Calculated properties

Formula & Case & Theory & Remark & Mean energy of the Tl s level in the conduction band (above the valence band edge) [eV] & Bottom of the Tl s level in the conduction band (above the valence band edge) [eV] & Top of the Tl s level in the conduction band (above the valence band edge) [eV] & Filling of the Tl s level in the conduction band [%] & Share on Tl of the Tl s level in the conduction band [%] \\
\hline
Tl-substituted β-Ga2O3 (C2/m, Tl on Ga sites, Tl/(Tl+Ga) = 8.33 at.%, 3.2×10²¹ cm⁻³) & ordered array of neutral impurities, 6 nearest-neighbor O, pure host's r2SCAN lattice, local symmetry C_s, spin-orbit coupling neglected & TASK on r2SCAN geometries & not checked against measurements & 4.83 & 4.01 & 5.15 & 0.0 & 43 \\